Computed values

Q: What does DFT-HSE06 give for RbK3Cl8 (P1, No. 1) (remark: doubtful: it includes the strain energy of another functional's geometry)?
A: The mixing enthalpy with respect to C2/m KCl2 and C2/m RbCl2 is 3.042 meV atom⁻¹.